Calculated properties

The reaction OMe* + H* → MeOH (ligand's removal by adsorbed hydrogen; following MeOH → OMe* + H*) on Ir(111) clean surface (1.02 nm² cell) was studied in RPBE//r2SCAN+rVV10 (remark: not checked against measurements), where its activation barrier (from the start of the path) equals 0.43 eV, its reverse barrier (from the adsorbed products) equals 0.84 eV and its overall barrier (largest rise from any state to a later one, desorption included) equals 0.43 eV.
The etch step H2O2(g) → H2O (near the surface, with no covalent bond to it) + O (on the site's neighbour Si and a further Ge), with the surface's Si-Ge parted (the first reaction of H2O2 near the Si-Si back bond of (*Ge)(*GeH)(*Si)SiH) on Si0.5Ge0.5(100)-(2×1), with one H on each dimer atom (at a site with one Si that starts bonded to Si at 2.36, Si at 2.36, Si at 2.39 and Ge at 2.41 Å, 1.22 nm² cell) was studied in HSE06-D3(BJ)//r2SCAN+rVV10 (remark: r2SCAN+rVV10 missed its lab check on barriers; another bond may react more easily; one random arrangement of the alloy), where its activation barrier (from the adsorbed state) equals 1.12 eV, its transition-state energy (relative to the separated reactants) equals 0.85 eV, its reverse barrier equals 4.91 eV and its overall barrier (largest rise from any state to a later one) equals 1.12 eV.
Within rev-vdW-DF2//r2SCAN+rVV10, the reaction SiH4(g) → SiH3* + H* (dissociative adsorption; SiH3 goes to the P atom and H to the Ga atom) at the two atoms of one dimer (bare Ga and bare P) on clean mixed-dimer GaP(001)-(2×4) surface (2.36 nm² cell) (remark: r2SCAN+rVV10 missed its lab check on barriers) is found to have an activation barrier (from the adsorbed state) of 0.67 eV, a transition-state energy (relative to the separated reactants) of 0.48 eV, a reverse barrier of 1.23 eV and an overall barrier (largest rise from any state to a later one) of 0.67 eV.
The etch step (*Ge)2(*GeCl)GeCl + HCl(g) → (*Ge)(*GeCl)GeCl2 + *GeH (HCl breaking the Ge-Ge back bond) on Ge(100)-(2×1) surface with every surface dimer terminated by one Cl per atom (1.28 nm² cell) was studied in HSE06-D3(BJ)//r2SCAN+rVV10 (remark: r2SCAN+rVV10 missed its lab check on barriers), where its activation barrier (from the adsorbed state) equals 1.66 eV, its transition-state energy (relative to the separated reactants) equals 1.50 eV, its reverse barrier equals 1.07 eV and its overall barrier (largest rise from any state to a later one) equals 1.66 eV.
The etch step (*N)2(*NH)Si(NH2) + FNO(g) → (*N)2(*NH)SiF + NH2(NO)(g) (FNO replacing NH2) on β-Si3N4(0001) with 6.0 NH2 and 6.0 NH per nm² (1.50 nm² cell) was studied in HSE06-D3(BJ)//r2SCAN+rVV10 with a ωB97M-V cluster correction (remark: r2SCAN+rVV10 missed its lab check on barriers; a lower path may exist), where its activation barrier (from the adsorbed state) equals 0.62 eV, its transition-state energy (relative to the separated reactants) equals 0.51 eV and its reverse barrier (from the adsorbed products) equals 2.61 eV.
The reaction SiMe3(NMe2) → SiMe3* + NMe2* (with further changes of bonds; SiMe3(NMe2) = (dimethylamino)trimethylsilane) on cobalt (0001) with 100% of its fcc hollows filled by adsorbed H (0.84 nm² cell) was studied in rev-vdW-DF2//r2SCAN+rVV10 (remark: r2SCAN+rVV10 missed its lab check on barriers), where its activation barrier (from the adsorbed state) equals 2.60 eV and its transition-state energy (relative to the separated reactants) equals 2.02 eV.
Within r2SCAN+rVV10, the reaction Ga (adatom) + Ge (top layer) → Ga (top layer) + Ge (adatom) (an adatom's exchange into the top layer) on bare Ge(001)-2×1 surface (2.56 nm² cell) (remark: not checked against measurements) is found to have an activation barrier of 0.86 eV and a reverse barrier of 0.50 eV.
The reaction Si2H6(g) → SiH3* + SiH3* (dissociative adsorption) at the two atoms of one dimer (bare Ge and bare Ge) on Si0.75Ge0.25(001) 2×1 surface with spectator H adatoms away from the reaction site, its in-plane lattice fixed to that of Si (−1.0% strain) (2.36 nm² cell) was studied in HSE06-D3(BJ)//r2SCAN+rVV10 with a ωB97M-V cluster correction (remark: r2SCAN+rVV10 missed its lab check on barriers; one random arrangement of the alloy), where its activation barrier (from the adsorbed state) equals 0.35 eV, its transition-state energy (relative to the separated reactants) equals -0.19 eV, its reverse barrier equals 2.19 eV and its overall barrier (largest rise from any state to a later one) equals 0.35 eV.
The reaction NH3(g) → NH2* + H* (dissociative adsorption) at two neighbouring top atoms (bare Si and bare Si) on otherwise H-covered Si(111) (1.15 nm² cell) was studied in HSE06-D3(BJ)//r2SCAN+rVV10 (remark: r2SCAN+rVV10 missed its lab check on barriers), where its activation barrier (from the adsorbed state) equals 0.55 eV, its transition-state energy (relative to the separated reactants) equals -0.91 eV and its reverse barrier equals 1.58 eV.
Within RPBE//r2SCAN+rVV10, the reaction Mo(NtBu)2(NMe2)2 → C12H29MoN4* + H* (by C-H scission; Mo(NtBu)2(NMe2)2 = bis(tert-butylimido)bis(dimethylamido)molybdenum) on clean Mo(110) surface (1.54 nm² cell) (remark: r2SCAN+rVV10 missed its lab check on barriers; a lower path may exist) is found to have an activation barrier (from the adsorbed state) of 0.80 eV and a transition-state energy (relative to the separated reactants) of 0.40 eV.
Within HSE06-D3(BJ)//r2SCAN+rVV10 with a CCSD(T) cluster correction, the etch step (*O)3Si(OH) + H3PO4(g) → (*O)2Si(OH)(OPO(OH)2) + *OH (H3PO4 breaking the Si-O back bond) on α-cristobalite SiO2(101) slab terminated by 4.9 single Si–OH groups per nm² of surface (1.63 nm² cell) (remark: r2SCAN+rVV10 missed its lab check on barriers) is found to have an activation barrier (from the adsorbed state) of 1.37 eV, a transition-state energy (relative to the separated reactants) of 0.04 eV, a reverse barrier of 0.12 eV and an overall barrier (largest rise from any state to a later one) of 1.37 eV.
Within r2SCAN+rVV10, the reaction AsH2C(CH3)3(g) → AsHC(CH3)3* + H* (dissociative adsorption; AsHC(CH3)3 goes to the In atom and H to the P atom) at two bonded surface atoms (bare In and bare P) on adsorbate-free InP(110) (1.47 nm² cell) (remark: this method missed its lab check on barriers) is found to have an activation barrier (from the adsorbed state) of 1.09 eV, a transition-state energy (relative to the separated reactants) of 0.08 eV and a reverse barrier of 1.22 eV.